DFT results

With VASP (PBEsol with hybrid band edges), we obtain for SnO grown at 250 °C (anion share 1) with K at a doping level of 10^19.7 cm⁻³ a log10 of the holes per cm³ of 19.61 and a log10 of the compensating charge per cm³ of 15.23.

Calculations on the Li–O pair in Ga32In4N36 with VASP (PBE+U) yield a level above the valence edge of 0.7875 eV, a barrier to hole capture of 0.0328 eV, a DLTS peak temperature of 321 K and a radiative electron capture coefficient of 0.126 10⁻¹³ cm³/s.

With r2SCAN, we obtain for SnO(SO4) [No. 15] a formation energy of -1.5 eV/atom.

Calculations on a (311) slab of Sc2RePt [No. 225] with r2SCAN+rVV10 yield a surface energy of 2.0 J/m2.

With r2SCAN, we obtain for a (01-12) slab of delafossite cuprous aluminate [No. 166] a surface energy of 1.1 J/m2.

With r2SCAN, we obtain for MgRh2Sn [No. 225] a density of 9.34 g/cm³, a cohesive energy of 4.63 eV/atom and a states at Fermi level of 0.403 per eV per atom.

Calculations on the (11-20) surface of Zr2GaC [P63/mmc] with r2SCAN+rVV10 yield a work function of 3.0 eV.

With r2SCAN+rVV10, we obtain for a (015) slab of Ag2PdO2 [No. 71] a surface energy of 1.0 J/m2.